Compound  Symmetry  Theory  Result
CuInW2O8  C2/c  GGA-PBEsol  mean separation ⟨d⟩ between indium and its 6 closest neighbors 2.164 Å
ordered Al0.5In0.5GaZnO4  Pm  LDA  mean separation ⟨d⟩ between indium and its 6 closest neighbors 2.186 Å; mean separation ⟨d⟩ between aluminum and its 6 closest neighbors 1.985 Å